Computed values

Compound; Symmetry; Method; Result
Pu3Pd4; R-3; r²SCAN; "nearest-neighbour Pd–Pd distance 2.86 Å; distance between the nearest plutonium and palladium atoms 2.89 Å"
MoMn2Ir; Imm2, orthorhombic; r²SCAN; "nearest-neighbour Mn–Mn distance 2.65 Å; distance between the nearest molybdenum and manganese atoms 2.65 Å; distance between the nearest manganese and iridium atoms 2.66 Å"
dicobalt phosphide (Co2P); Fm-3m, cubic; r²SCAN; distance between the nearest cobalt and phosphorus atoms 2.21 Å
CrTiO4(SO4); P1, triclinic; r²SCAN; "distance between the nearest sulfur and oxygen atoms 1.42 Å; distance between the nearest chromium and oxygen atoms 1.55 Å; distance between the nearest titanium and oxygen atoms 1.87 Å"